When an N atom (in C4H12NOSi; bonded to 2 C and Si; accepting an H bond from O) of the adsorbed product of the step O-SiH2(NEt2)* + N2O → O-SiH(NEt2)(OH)* + N2 (earlier: SiH2(NEt2)2 binds at O-H and loses NEt2 as HNEt2) on α-cristobalite SiO2(101) surface with 4.9 single silanol groups per nm² (adsorbed at a surface density of 0.61 × 10¹⁴ per cm²) is calculated with HSE06 ΔSCF on r²SCAN+rVV10 geometries (remark: not checked against measurements; the product may have lower forms), the core-level N 1s binding-energy shift (relative to N bonded to 2 C and Si in gaseous SiH2(NEt2)2) is 0.50 eV.